Simulation summary

Q: What does TASK give for near-interface V_O, a-Al2O3 on bixbyite In2O3(001) (0.1 Å into the a-Al2O3 from interface 1) (remark: one site in one model; a nearby site is lower; a lower state of another sort isn't counted; includes a wider rearrangement of the stack; a lower structure may be missing; the same calculation in HSE06 missed its lab check)?
A: The +2/0 thermodynamic transition level with respect to the VBM of bixbyite In2O3 is 2.28 eV.